Computed values

DFT-r2SCAN run on tetragonal Ga1 Nb3 in #123 finished: mass density = 8.23 g/cc, cohesive energy = 5.69 eV/atom, D(E_F) = 0.788 per eV per atom
DFT-r2SCAN run on tetragonal Pd2 Si2 Th1 in #139 finished: mass density = 9.32 g/cc, energy above the lowest-energy combination of other phases = -78 meV/atom, cohesive energy = 5.66 eV/atom, D(E_F) = 0.42 per eV per atom
DFT-r2SCAN run on hexagonal Cs1 N20 Si8 Ta8 in #187 finished: mass density = 7.34 g/cc, energy above the lowest-energy combination of other phases = 31 meV/atom, cohesive energy = 6.60 eV/atom, D(E_F) = 0.18 per eV per atom
DFT-r2SCAN run on tetragonal Ir4 Re1 in #87 finished: mass density = 22.23 g/cc, energy above the lowest-energy combination of other phases = 57 meV/atom, cohesive energy = 7.32 eV/atom, D(E_F) = 0.79 per eV per atom
DFT-r2SCAN run on monoclinic Be3 Li1 Mg2 Sc1 Se10 Zn3 in #6 finished: mass density = 4.53 g/cc, energy above the lowest-energy combination of other phases = 61 meV/atom, cohesive energy = 3.64 eV/atom
r2SCAN+rVV10 run on half-Heusler ZrPdGe finished: mass density = 7.85 g/cc, energy above the lowest-energy combination of other phases = 120 meV/atom, cohesive energy = 5.67 eV/atom
DFT-r2SCAN run on trigonal B12 Hf1 In9 O36 Pb1 Sc1 in #143 finished: mass density = 5.55 g/cc, energy above the lowest-energy combination of other phases = 9 meV/atom, cohesive energy = 5.96 eV/atom
DFT-r2SCAN run on cubic Ni1 Si1 Zn1 in #216 finished: mass density = 6.15 g/cc, energy above the lowest-energy combination of other phases = 130 meV/atom, cohesive energy = 3.81 eV/atom, D(E_F) = 0.40 per eV per atom